Ge3SiO8 (C2/m), Bi substituting for Ge (site 2 of 2), 16.7% Bi
functional: DFT-PBEsol
remark: doubtful
net magnetic moment of the simulation cell (spin only): 0.485 Bohr magnetons
maximum local spin moment: 0.120 Bohr magnetons

Rb<sub>2</sub>Ca<sub>2</sub>AsSb (#99), Va<sub>Ca</sub> (q = 0) defect, under +1.5% of biaxial strain in the (001) plane, 24-atom cell
functional: DFT-PBEsol
remark: doubtful
net magnetic moment of the simulation cell (spin only): 2.002 Bohr magnetons

Si2N2O (Cmc21), S substituting for N, 1 in 12
functional: mBJ
net magnetic moment of the simulation cell (spin only): 1 Bohr magnetons
maximum local spin moment: 0.282 Bohr magnetons

ordered Hf<sub>0.5</sub>Ti<sub>0.5</sub>S<sub>2</sub> (#156), In<sub>Ti</sub> defect, 1 in 4
functional: DFT (LDA)
remark: doubtful
net magnetic moment of the simulation cell (spin only): 0.000 Bohr magnetons
maximum local spin moment: 0.000 Bohr magnetons

open-framework Si (Si24) (Cmcm), neutral Si vacancy (site 1 of 3), 60-atom cell
functional: DFT-r2SCAN
remark: doubtful: the moment doesn't fit the electron count, so bands are partly filled on this k-mesh
net magnetic moment of the simulation cell (spin only): 1.493 Bohr magnetons
maximum local spin moment: 0.161 Bohr magnetons

HfGe<sub>2</sub>N<sub>4</sub> (#160), Va<sub>Hf</sub> (q = 0) defect (4-fold site), 28-atom cell
functional: DFT-PBE
remark: doubtful: the moment doesn't fit the electron count, so bands are partly filled on this k-mesh
net magnetic moment of the simulation cell (spin only): 2.34 Bohr magnetons
maximum local spin moment: 0.477 Bohr magnetons

S (#154), I<sub>S</sub> defect, 1 in 27
functional: RPBE+D3
net magnetic moment of the simulation cell (spin only): 1 Bohr magnetons
maximum local spin moment: 0.163 Bohr magnetons

tetragonal K2PtCl4 (potassium tetrachloroplatinate) (P4/mmm, tetragonal), selenium incorporated on the chlorine sublattice (Se_Cl), substitution level 1/16
functional: DFT-PBEsol
net magnetic moment of the simulation cell (spin only): 1 Bohr magnetons
maximum local spin moment: 0.345 Bohr magnetons

ScInAl2N4 (P3m1), neutral Sc vacancy, 32-atom cell
functional: DFT-PBEsol
net magnetic moment of the simulation cell (spin only): 3 Bohr magnetons
maximum local spin moment: 0.525 Bohr magnetons

MgNiO<sub>2</sub> (#166), Va<sub>Ni</sub> (q = 0) defect, 28-atom cell
functional: DFT (LDA)
net magnetic moment of the simulation cell (spin only): 13.9 Bohr magnetons
maximum local spin moment: 1.619 Bohr magnetons

MgGeN<sub>2</sub> (#166), Va<sub>Mg</sub> (q = 0) defect, 28-atom cell
functional: revPBE
remark: doubtful: the moment doesn't fit the electron count, so bands are partly filled on this k-mesh
net magnetic moment of the simulation cell (spin only): 1.6 Bohr magnetons
maximum local spin moment: 0.132 Bohr magnetons

orthorhombic ordered Ba0.5Sr0.5HfO3 (Cmmm, #65), N substitutional on O (site 2 of 3), with 16.7% nitrogen
functional: DFT-PBE
net magnetic moment of the simulation cell (spin only): 1 Bohr magnetons
maximum local spin moment: 0.586 Bohr magnetons